Computed values

Q: What does optB88-vdW//r2SCAN+rVV10 give for the reaction Hf(NMe2)4 → Hf(NMe2)3* + NMe2* (Hf(NMe2)4 = tetrakis(dimethylamido)hafnium) at a full inhibitor layer of ethanol (bound by EtOH + OH* → C2H5O* + H2O; 5.6 per nm²) on Cu2O(100) with 5.6 bridging OH per 100 Å² (model for the native oxide on copper) (simulation cell cross-section 1.43 nm²) (remark: not checked against measurements; a surface atom is drawn up, over an unknown barrier; from a constrained structure, not a true saddle)?
A: The transition-state level, with the zero of energy at the separated reactants is 3.51 eV and the activation energy from the adsorbed state is 4.31 eV.

Q: What does ωB97X-D3(BJ) give for gaseous BF2Cl⁻ (doublet, anion of: chlorodifluoroborane) (remark: the ion is at best metastable)?
A: The zero-point vibrational energy (ZPVE) is 0.232 eV.

Q: What does r²SCAN give for antipolar orthorhombic Pbca HfO2 with 1.56% uncompensated O vacancies on the O sites (no external stress, supercell composition Hf32O63) (remark: not checked against measurements)?
A: The shortest pseudocubic lattice parameter is 5.005 Å, the b_pc (a_pc ≤ b_pc ≤ c_pc) is 5.054 Å and the max(a_pc, b_pc, c_pc) is 5.229 Å.

Task: estimate the r2SCAN ΔSCF on r2SCAN+rVV10 geometries result for a C atom (in CH3; bonded to 3 H, and to O of the surface) of reacted AlMe2Cl (split into CH3AlCl (on O) and CH3 (on O)) on clean amorphous InGaZnO4 surface (adsorbed at an areal density of 0.86/nm²) (remark: not checked against measurements; one small patch, and a learned potential made the glass; other products may be lower).
Answer: ΔBE(C 1s) vs. C bonded to 3 H and Al in AlMe2Cl(g) 2.67 eV, initial-state part of the C 1s shift (relative to C bonded to 3 H and Al in gaseous AlMe2Cl) 3.31 eV and final-state (screening) part of the C 1s shift (relative to C bonded to 3 H and Al in gaseous AlMe2Cl) -0.64 eV

Q: What does harmonic transition-state theory on rev-vdW-DF2 give for the elementary step CHC* + O* → C2* + OH* on Co(0001) (remark: this method missed its lab check on barriers)?
A: The log10(k_f/s⁻¹) at 200 °C, per site at unit coverages is -2.0, the log10(k_f/s⁻¹) at 300 °C, per site at unit coverages is 0.7, the log10(k_f/s⁻¹) at 400 °C, per site at unit coverages is 2.6 and the lg(k_rev/s⁻¹) at 300 °C, site-normalised, unit coverages is 7.3.

Q: What does RPBE + a wind-force scattering model give for the exchange of a solute Hf atom with a neighboring W vacancy in cubic W in Im-3m (jump vector (0.5, 0.5, 0.5) in fractional coordinates, jump length 2.74 Å) (remark: the same calculation in r2SCAN missed its lab check; its sign is often wrong in transition metals)?
A: The wind effective charge–resistivity product K for current along the hop direction (negative if the atom is pushed with the electrons) is 53 μΩ cm.

Task: estimate the r²SCAN result for a Ga atom (bonded to 5 O; 3.58 Å from the defect) at an O vacancy holding one H (charge +1; as H on metal; the missing O was bonded to 1 In and 2 Ga; nearest metals Ga at 1.8 Å, Ga at 2.2 Å, In at 2.5 Å, Ga at 2.8 Å and In at 3.6 Å) in amorphous In-Ga oxide (In:Ga = 1:1) (remark: such values missed their lab check; a learned potential made the glass).
Answer: nuclear quadrupole coupling constant C_Q of ⁷¹Ga 13.9 MHz and η_Q 0.80

Q: What does ωB97M(2)//PBE0-D3(BJ) give for the gas-phase reaction Sb(NCO)3 → Sb(NCO)2 + NCO (remark: not checked against measurements)?
A: The bond dissociation energy at 298 K (as an enthalpy) is 337.7 kJ mol⁻¹.

Q: What does rev-vdW-DF2 give for solid Pt(C10H5F7NO)2 (C10H5F7NO has SMILES [O-]C(=Cc1ccccn1)C(F)(F)C(F)(F)C(F)(F)F) (molecular crystal, SG P21/c, 2 f.u./primitive cell, hypothetical packing modeled on the Pd analog)?
A: The mass per unit volume is 2.381 g/cc and the lattice parameter along the unique axis is 5.846 Å.

Task: estimate the r²SCAN result for one excess H2O in molecular or dissociated (2 OH) form in a-InGaZnO (In/Ga/Zn = 4/2/3) (mean over sites beside voids, Fermi level at the conduction band minimum, against water vapour) (remark: a learned potential made the glass; not checked against measurements, and a related check on crystals missed; without dispersion).
Answer: formation energy (charge 0, as two hydroxyls) -1.24 eV and formation energy (charge 0, as a whole molecule) -0.65 eV

Q: What does r²SCAN give for an O atom (bonded to 1 Ga and 3 Zn; 2.86 Å from the defect) at an O vacancy (charge +2; the missing O was bonded to 1 In, 1 Ga and 1 Zn; nearest metals Zn at 2.1 Å, Ga at 2.7 Å, In at 2.9 Å, Zn at 3.4 Å and Ga at 3.5 Å) in amorphous phase of In-Ga-Zn-O with 1:2:1 cation stoichiometry (remark: not checked against measurements; a learned potential made the glass; includes a lasting rearrangement of the glass; without the cell's charged background, about 0.2 eV higher per unit of positive charge; with the core hole its sign may differ)?
A: The ΔE_B(O 1s, initial state) with respect to the pristine-film O average is 0.90 eV and the initial-state oxygen 1s core-electron binding energy minus that of the same atom without the defect is 0.44 eV.

Q: What does PBEsol give for zinc blende GaN with Zn on 8.33% of the cation sites and Ta on 4.17% of the cation sites (stress-free, one quasi-random Ga42Zn4Ta2N48 cell) (remark: not checked against measurements)?
A: The a lattice parameter is 4.521 Å.

Q: What does harmonic transition-state theory on RPBE//rev-vdW-DF2 give for the decomposition of surface-bound CH3CH2CH2CH3 to surface-bound CH3CH2CH2CH2 and hydrogen adatom on Ir(211) (remark: the reactant is unbound in this method, so this means little)?
A: The decadic logarithm of the forward rate coefficient in s⁻¹ at 200 °C is 8.0, the decadic logarithm of the forward rate coefficient in s⁻¹ at 300 °C is 8.7 and the decadic logarithm of the forward rate coefficient in s⁻¹ at 400 °C is 9.2.

Task: estimate the ωB97M-V//ωB97X-D3(BJ) result for the gas-phase dissociation IrCl(PF3)2 → IrCl(PF3) + PF3 (remark: not checked against measurements; includes a large, rough spin-orbit shift).
Answer: BDE(0 K) 2.33 eV

Task: estimate the r²SCAN result for an O atom (neighbours Zn at 1.91 Å (which has 3 O), Zn at 1.95 Å (4 O), Zn at 1.98 Å (4 O), Zn at 2.02 Å (4 O); H at 2.30 Å; 2.3 Å from the defect) at interstitial H (charge 0; as H on metal; nearest metals Zn at 1.8 Å, Zn at 1.8 Å, Ga at 2.4 Å, Ga at 2.7 Å and Zn at 3.0 Å) in amorphous phase of In-Ga-Zn-O with 1:3:6 cation stoichiometry (remark: a learned potential made the glass; the structure isn't a minimum in HSE06; this form is never the stable one in HSE06).
Answer: atomic s spin population ρ_s in the PAW sphere 0.005 electrons and p spin population ρ_p inside the atom's PAW sphere 0.145 electrons

Task: estimate the ωB97M-V/SMD//B3LYP-D4 result for the aqueous cleavage of the Ge-O bond of Ge(OH)2F-OGe(OH)3 (a cluster model of GeO2) by water (3 further explicit waters, in pure water, associative path) (remark: this method missed its lab check).
Answer: Δ‡G at 25 °C (greatest increase from the reactants or any preceding local minimum) 19.4 kJ mol⁻¹ and log10 of the Eyring rate constant per bond (s⁻¹) in pure water at 25 °C 9.4